Calculated properties

- bare wurtzite ZnO(10-10), surface O atom (bonded to 3 Zn, and to Zr of the adsorbate; 0.3 Å above the adsorbate-free surface's top heavy atom) beside the adsorbed product of the step Zr(NMe2)4 → Zr(NMe2)3* + NMe2*, coverage 0.75 per nm²: r²SCAN+rVV10 (remark: the product may have lower forms) d_min(O–Zn) 2.06 angstrom, max. O-Zn bond distance 2.21 angstrom, O–Zr bond length to the adsorbate 2.05 angstrom